{"compound": "CSi3", "space_group": "R3m", "system": "(11-20) facet, 10.0 Å thick film", "method": "PBE+D4", "remark": "doubtful: it includes the strain energy of another functional's geometry", "surface energy [J/m2]": 1.11}